Computed values

* an extra F atom in amorphous W2C, in one cell, at the highest saddle of the easiest endless path, with nearby atoms W 2.05, W 2.05, W 2.06 Å away, without zero-point energy: DFT-r2SCAN (remark: not checked against measurements; an unconverged hop may be higher; for H in metallic glasses such barriers are mostly above the measured ones; a learned potential made the glass) permeability activation energy EΦ per atom referenced to F2(g) 0.75 eV
* freestanding ZnO thin film with (0001) orientation and 7 cation layers derived from the wurtzite structure (P63mc), 2×2 supercell, 2 × (OH⁻ on the +P face, H⁺ on the −P face), 1 Mg_Zn per 36 Å² cell in the outermost −P cation layer: r²SCAN+rVV10 (remark: this method missed its lab check) E_seg (vs. film center, < 0 favorable) -0.006 eV per Mg
* hydroxylated α-Al2O3(0001) slab carrying 15.3 bridging OH groups per square nanometer of surface, Br atom (in AlBr2; bonded to Al; accepting an H bond from O; one of 2 alike) of the adsorbed product of the step O-H* + AlBr3 → O-AlBr2* + HBr, coverage = 0.73/nm2: r²SCAN ΔSCF on r²SCAN+rVV10 geometries (remark: not checked against measurements; the product may have lower forms) Br 3d5/2 binding energy minus that of Br bonded to Al in gaseous AlBr3 -3.89 eV, Br 3d5/2 CLS in the initial-state approximation, relative to Br bonded to Al in isolated AlBr3 molecules -2.90 eV, final-state effect on the Br 3d5/2 core-electron binding energy shift from Br bonded to Al in gaseous AlBr3 -0.99 eV
* CH3OH* → CH2OH* + H* on Ir(111) precovered with 3.9 CO/nm², lateral cell area: 1.03 nm²: r²SCAN+rVV10//rev-vdW-DF2 (remark: the same calculation in rev-vdW-DF2 missed its lab check on clean surfaces' barriers; any barrier to entering the layer is left out) transition-state energy referenced to the vapour-phase reactant 0.03 eV
* hydroxylated hexagonal La2O3(0001) surface at a coverage of 10.0 OH nm⁻², I atom (bonded to 2 La of the surface; accepting 2 H bonds from O) of reacted SiH2I2 (split into H2ISi (on O) and I (on La)), coverage = 0.83/nm2: r²SCAN+rVV10 (remark: one of several forms of this termination; the surface is metastable, as it has a lower form; other products may be lower) shortest adsorbate–surface I–La distance 3.60 angstrom, length of the longest bond from iodine to surface lanthanum 3.66 angstrom, shortest H-bond length H···A (accepted from O) 2.62 angstrom, vertical distance above the highest heavy atom of the adsorbate-free surface 1.3 angstrom
* OH on a Si(100)-(2×1) slab whose dimer atoms each carry one Br, adsorbed as the whole molecule, 0.85 per square nanometre: ωB97M-V//r²SCAN+rVV10 (remark: not checked against measurements; a bond of the surface opens) electronic adsorption energy ΔE_ads, exothermic negative -2.59 eV
* Ru(0001) slab with an ordered (2×2) overlayer of O adatoms in threefold hcp positions (¼ monolayer), C atom (in C4H11NSi; bonded to 3 H and C; 3.3 Å above the adsorbate-free surface's top heavy atom) of reacted SiH3(NEt2) (split into C4H11NSi (on O and Ru) and 2 × H (on Ru)), coverage = 0.99/nm2: RPBE ΔSCF on r²SCAN+rVV10 geometries (remark: its lab check passed, but had no case like this; other products may be lower; the hole is probably overscreened in this small cell) C 1s binding energy (referenced to the Fermi level, calibrated to one measured line) 285.04 eV
* beta-silicon nitride (space group P6_3/m), complex of substitutional O on the N site and O in an interstitial position (O_N–O_i), nitrogen site having 3 silicon neighbours, mean distance 1.73 Å, excess of spin-up over spin-down worth 1 μB at charge 0 and 0 μB at charge -1: DFT-r2SCAN (remark: from an extrapolated curve; such values missed their lab check) energy released on relaxing charge state 0 from the equilibrium geometry of charge state -1 to its own 1.27 eV, Huang–Rhys S of the final charge state 0 after a vertical transition at the geometry of charge state -1 29
* phosphorus occupying one sulfur site in a single layer of 2H-WS2 in vacuum with both in-plane lattice constants expanded by 2%: rev-vdW-DF2 (remark: not checked against measurements) formation energy when neutral (from black P and α-S) 1.88 eV
* gas-phase protolysis Sc(Me-amd)Cp2 + CH3OH → Sc(Me-amd)(CH3O)Cp + CpH, Me-amd: N,N'-dimethylacetamidinate: r²SCAN-D4//ωB97X-D3(BJ) (remark: the same calculation in ωB97M-V missed its lab check on activation energies) ΔH‡ (298 K, singlet path, vs. separated reactants) 23.8 kJ/mol
* RhAl (space group Pm-3m), Co migration by the vacancy mechanism, on Rh's site, paired with a vacancy of Rh: DFT-r2SCAN cobalt Bader net charge in the minimum-energy state -1.21 e, magnetic moment of the cobalt atom in the minimum-energy configuration 1.16 μB, defect-induced volume change upon relaxation, lowest-energy state -6.5 Å^3, minimum Co-Al distance in the ground state 2.53 angstrom, minimum Co-Rh distance in the ground state 2.97 angstrom
* reaction Al(iPr-amd)I2* → Al(iPr-amd)I* + I* on Al/Cu-terminated η2-CuAl(001) (axes b < c < a), iPr-amd: N,N'-diisopropylacetamidinate: r²SCAN+rVV10//rev-vdW-DF2 (remark: this method puts whole depositions too far uphill) surface reaction energy ΔE, each adsorbate in its own cell -0.44 eV
* an extra W atom in amorphous Al3O3N, charge +3, mean over cells: DD-PBE0 on r²SCAN geometries (remark: not checked against measurements; a learned potential made the glass; an electronic state is unsure) barrier to diffuse 10 Å from its lowest-energy site 5.00 eV
* an extra Cl atom in amorphous Ta75Si25, in one cell, at the highest saddle of the easiest endless path, with nearby atoms Si 2.34, Ta 2.37, Ta 2.38, Ta 2.40, Ta 2.80 Å away, without zero-point energy: DFT-r2SCAN (remark: not checked against measurements; for H in metallic glasses such barriers are mostly above the measured ones; a learned potential made the glass) permeability activation energy EΦ per atom referenced to Cl2(g) 3.28 eV
* dissociation of adsorbed SiH2Cl2 into SiH2Cl* and Cl* on Si-terminated NbSi2(10-12) bearing 3.9 N(CH3)2 per nm², lateral cell area: 1.53 nm²: harmonic transition-state theory on rev-vdW-DF2 (remark: this method missed its lab check on clean surfaces' barriers; the surface itself rearranges; the barrier may be far too high, as the path may not begin at the reactant's lowest pose; the layer rearranges into a higher form than its reference, and a lower one may exist; getting through the layer probably has a higher barrier; the saddle is mainly another motion than the bond's breaking; further bonds break past the saddle) log10 of the reverse rate coefficient in s⁻¹ per surface site at 300 °C, for unit coverages of the reacting species 2.3
* gas-phase ligand exchange CrO2Cl2 + HN(CH3)2 → CrO2(N(CH3)2)Cl + HCl: ωB97X-D3(BJ) ΔS_rxn at 298 K and 1 bar -17.7 J/(mol K), ZPE correction to ΔH_rxn -12.3 kJ/mol
* ScAl (space group Pm-3m), substitutional Cd on the Sc site (Cd_Sc): DFT-r2SCAN Bader charge on Cd -0.55 e, Cd magnetic moment 0 μB, V_rel -0.3 Å^3, closest Cd-Al contact 2.94 angstrom, closest Cd-Sc contact 3.28 angstrom
* 3C-silicon carbide, substitutional Fe on the Si site (Fe_Si), 3C polytype, charge +1, spin 1/2, about D2d symmetry, nucleus: Si with 4 C at 1.88 to 1.89 Å, 5.34 Å from the atom with the most spin, mean of 4 alike: DFT-HSE06 (remark: the ground state is unsure; may be spin-contaminated; the isotropic part lacks core polarization) smallest-magnitude principal value of the ²⁹Si hyperfine tensor -1.48 MHz, ²⁹Si hyperfine parameter A2 (principal values ordered by magnitude) -1.50 MHz, ²⁹Si principal hyperfine coupling constant of largest magnitude -1.80 MHz
* supported Au_6 cluster on 1L SnS2 (1T polytype), lowest total energy among the structures sampled, no cluster-surface reaction: rev-vdW-DF2 (remark: the same calculation in r2SCAN+rVV10 missed its lab check; rests on an intact structure that is metastable against reacting with the surface) Eb/n relative to isolated adatoms (positive = attractive) 0.76 eV, detachment energy of one atom to an isolated adatom 0.83 eV
* clean InP(001)-2×4 with mixed dimers, reaction As(CH3)3(g) → As(CH3)2* + CH3* (dissociative adsorption; As(CH3)2 goes to the P atom and CH3 to the In atom) at the two atoms of one dimer (bare In and bare P), lateral cell size 2.77 nm²: r²SCAN+rVV10 length of the new arsenic–phosphorus bond in the reaction product 2.30 angstrom, length of the new carbon–indium bond in the reaction product 2.18 angstrom
* wurtzite gallium nitride, complex of substitutional Cd on the Ga site and substitutional Cd on the Ga site (Cd_Ga–Cd_Ga), charge -1, spin 1/2, about Cs symmetry, nucleus: Ga with 4 N at 1.92 to 1.96 Å, 4.59 Å from the atom with the most spin, mean of 2 alike: DD-PBE0 on HSE06 geometries (remark: the isotropic part lacks core polarization) isotropic hyperfine parameter a(⁶⁹Ga) -18.8 MHz, dipolar hyperfine coupling T(⁶⁹Ga) (A∥ = A_iso + 2T) 0.91 MHz
* gaseous TeH(NMe2), name: (dimethylamido)hydridotellurium: ωB97M-V//ωB97X-D3(BJ) (remark: not checked against measurements; the ion is at best metastable) adiabatic ionisation energy 7.53 eV
* SiO2 on Si(001), Si dangling bond (backed by three Si, a centre of the Pb family) near the interface, 0.9 Å into the Si from interface 1, total charge 0, reaction: Si• + H2 → Si-H + H: r²SCAN+rVV10 + transition-state theory with a kT/h prefactor (remark: one path at one site in one model; the released atom ends up bonded, not free; the products have a lower arrangement; the same calculation in HSE06 missed its lab check) log10(k_rev/s⁻¹) with zero-point energy correction at 125 °C 10.8, log10(k_rev/s⁻¹) with zero-point energy correction at 400 °C 11.9
* tungsten carbide (space group P-6m2), dissolved Re, chemical-potential range limited by precipitation of the pure elements or by vacancies forming spontaneously, without other compounds as competing phases: optB86b-vdW on r²SCAN geometries (remark: not checked against measurements) equilibrium activation energy for diffusion by the interstitial mechanism, relative to its most stable site (W-rich limit) 12.94 eV, equilibrium activation energy for diffusion by the interstitial mechanism, relative to its most stable site (C-rich limit) 13.43 eV